amorphous-phase InGaZnO₄, Zn atom (bonded to 4 O; 3.71 Å from the defect) at an O vacancy holding two H (charge +2; as one H on metal and a hydroxyl; the missing O was bonded to 3 In and 1 Ga; nearest metals In at 2.1 Å, In at 2.2 Å, Ga at 2.3 Å, In at 2.4 Å and Ga at 3.4 Å) by HSE06 on r2SCAN geometries (remark: such values missed their lab check; a learned potential made the glass) => ⁶⁷Zn quadrupolar coupling constant C_Q 16.8 MHz